First-principles data

When Nb$_{3}$Ir$_{2}$Pt (P4/mmm) is calculated with r2SCAN, the unscreened Drude plasma frequency ħω_p is 6.78 eV, the smallest eigenvalue of the unscreened plasma frequency tensor is 6.02 eV, the position of the lowest plasmon resonance is 13.41 eV, the solar absorptance α$_{s}$ (opaque) is 37 %, the daylight transmittance of a 10 nm film is 14 % and the energy width ΔE of the hyperbolic window is 0.00 eV.
When Sr$_{2}$Au$_{2}$In (P4/mbm) is calculated with r2SCAN, the unscreened Drude plasma frequency ħω_p is 4.48 eV, the smallest eigenvalue of the unscreened plasma frequency tensor is 4.16 eV, the position of the lowest plasmon resonance is 9.14 eV, the plasmonic quality factor −ε$_{1}$/ε$_{2}$ at 633 nm is 0.28, the solar absorptance α$_{s}$ (opaque) is 37 % and the daylight transmittance of a 10 nm film is 36 %.
When Sc$_{6}$OsZn$_{5}$ (Cmmm) is calculated with r2SCAN, the unscreened Drude plasma frequency ħω_p is 3.50 eV, the smallest eigenvalue of the unscreened plasma frequency tensor is 3.34 eV, the position of the lowest plasmon resonance is 13.58 eV, the solar absorptance α$_{s}$ (opaque) is 49 %, the daylight transmittance of a 10 nm film is 25 % and the energy width ΔE of the hyperbolic window is 0.00 eV.
We ran r2SCAN on CaLa$_{4}$Au$_{5}$ (P4/mmm) and found that its unscreened Drude plasma frequency ħω_p is 4.58 eV, its smallest eigenvalue of the unscreened plasma frequency tensor is 3.78 eV, its position of the lowest plasmon resonance is 11.65 eV, its plasmonic quality factor −ε$_{1}$/ε$_{2}$ at 633 nm is 0.50, its solar absorptance α$_{s}$ (opaque) is 36 % and its daylight transmittance of a 10 nm film is 40 %.
When ZrNbSi (Pnma) is calculated with r2SCAN, the unscreened Drude plasma frequency ħω_p is 3.01 eV, the smallest eigenvalue of the unscreened plasma frequency tensor is 2.57 eV, the position of the lowest plasmon resonance is 18.59 eV, the solar absorptance α$_{s}$ (opaque) is 44 %, the daylight transmittance of a 10 nm film is 22 % and the energy width ΔE of the hyperbolic window is 0.00 eV.
We ran r2SCAN on CaVB$_{4}$ (P6/mmm) and found that its unscreened Drude plasma frequency ħω_p is 3.79 eV, its smallest eigenvalue of the unscreened plasma frequency tensor is 2.54 eV, its position of the lowest plasmon resonance is 7.26 eV, its solar absorptance α$_{s}$ (opaque) is 48 %, its daylight transmittance of a 10 nm film is 32 % and its energy width ΔE of the hyperbolic window is 0.00 eV.
When Ag$_{2}$InGa$_{2}$ (P6$_{3}$/mmc) is calculated with r2SCAN, the unscreened Drude plasma frequency ħω_p is 6.86 eV, the smallest eigenvalue of the unscreened plasma frequency tensor is 5.13 eV, the position of the lowest plasmon resonance is 10.77 eV, the plasmonic quality factor −ε$_{1}$/ε$_{2}$ at 633 nm is 0.78, the solar absorptance α$_{s}$ (opaque) is 22 % and the daylight transmittance of a 10 nm film is 14 %.
When Sr$_{2}$Ir$_{5}$Si$_{4}$ (Fmmm) is calculated with r2SCAN, the unscreened Drude plasma frequency ħω_p is 4.16 eV, the smallest eigenvalue of the unscreened plasma frequency tensor is 2.05 eV, the position of the lowest plasmon resonance is 17.40 eV, the plasmonic quality factor −ε$_{1}$/ε$_{2}$ at 633 nm is 0.13, the solar absorptance α$_{s}$ (opaque) is 46 % and the daylight transmittance of a 10 nm film is 38 %.